WC run on FeAs2 (space group Pnnm), (010) surface, 18.0 Å film (remark: doubtful: it includes the strain energy of another functional's geometry) finished: surface energy σ = 1.56 J m-2
PBEsol run on Zn8S7Te (space group P3m1) finished: calculated HOMO-LUMO energy gap ΔEHL = 0.098 eV
PBE run on rhombohedral barium metatitanate (space group R3m), K-on-Ba substitution, -1% (0001) epitaxial strain, dopant fraction 1/7 finished: substitution energy = 4.10 eV
PBEsol run on Al3BP4 (space group P-43m) finished: mass density = 2.489 g cm⁻³, mean nearest-neighbor separation = 2.161 Å, a-axis length = 5.240 Å, avg. distance from B to its 4 NNs = 2.046 Å, avg. distance from Al to its 4 NNs = 2.353 Å
PBEsol run on rhombohedral diindium trioxide, Zn-on-In substitution, 1 in every 12 substituted finished: substitution energy = 2.52 eV
PBE run on Hf6ZrTiN8 (space group Cm) finished: electronic density of states near the Fermi level (within about 0.4 eV) = 0.279 states/eV per atom, ΔH_mix relative to Hf3ZrN4 (Imm2) and Hf3TiN4 (Imm2) = 2.598 meV/atom
PBE run on 3C-carborundum, (110) surface, H-terminated 12.3 Å slab finished: electron affinity (EA) = 3.25 eV
PBE run on WC-type molybdenum monophosphide, (11-20) surface, thickness t = 6.5 Å finished: WF = 4.55 eV